At the evGW0@PBEsol level, a (010) slab of orthorhombic lead sulfide (PbS2) in Pnnm (thickness t = 10.5 Å) shows a theoretical electronic band gap of 1.6 eV.
At the DFT (r2SCAN) level, a P atom occupying a Be lattice site (P_{Be}) in zinc-blende BeSe in F-43m (site fraction 1/27) shows a cell parameter a of 5.195 Å, a ⟨d⟩ from the doped site to its 4 NNs of 2.524 Å and a change in average atomic volume of 1.952 %.
According to DFT-PBEsol, a (100) slab of tetragonal chromium arsenide (Cr2As) in P4/nmm (thickness t = 10.5 Å) (remark: doubtful) has a vacuum work function of 4.5 eV.
At the hybrid DFT (HSE06) level, tetragonal intermetallic YNi4Sn6 in I-42m shows a near-Fermi-level density of states (DOS, window half-width ≈ 0.4 eV) of 0.396 states/eV per atom.
At the DFT (r2SCAN) level, a neutral vacant Bi site (Va_{Bi}) in a sheet of Bi2Sb2S3Te3 (supercell of 20 atoms) (remark: doubtful) shows a vacuum work function of 5.5 eV.
According to SevenNet-0+D3(BJ) (machine-learned potential), monoclinic calcium manganese fluoride (CaMnF6) in C2/m has a V/N of 15 A^3/atom.
According to DFT-PBEsol, a neutral vacant Hg site (Va_{Hg}) (site 2 of 3) in trigonal cadmium mercury zinc selenide (Cd2Hg3ZnSe6) in P3m1 (supercell of 36 atoms) (remark: doubtful: the moment doesn't fit the electron count, so bands are partly filled on this k-mesh) has a net spin magnetic moment per cell of 0.555 μB and a highest spin moment of any atom of 0.069 μB.
According to DFT-PBEsol, cubic CsRbNbVN4 in F-43m (remark: doubtful) has an average high-frequency dielectric constant of 10.27 and a zero-frequency electronic refractive index (directional average) of 3.204.
According to r2SCAN+SOC, a Sn atom occupying an Al lattice site (Sn_{Al}) (site 1 of 3) in tetragonal intermetallic AgAl5 in P4/mmm (site fraction 1/20) has a ΔE_sub of 1.0 eV.
At the hybrid DFT (HSE06) level, tetragonal intermetallic RhAl3 in P42/mnm shows a near-Fermi-level density of states (DOS, window half-width ≈ 0.4 eV) of 0.156 states/eV per atom.
At the r2SCAN-L level, a W atom occupying an Ag lattice site (W_{Ag}) (site 2 of 2) in orthorhombic Ag3AsS4 in Pmn21 (site fraction 1/12) (remark: doubtful: it includes the strain energy of another functional's geometry) shows a ΔE_sub of -0.9 eV.
At the DFT-PBEsol level, rhombohedral indium gallium aluminum arsenide (In2GaAl4As7) in R3m (remark: doubtful: it relaxed to a cell whose proportions differ from the given one's by over 8%) shows a theoretical largest Eg near the Fermi energy of 0.470 eV and a theoretical energy gap between occupied and unoccupied states of 0.470 eV.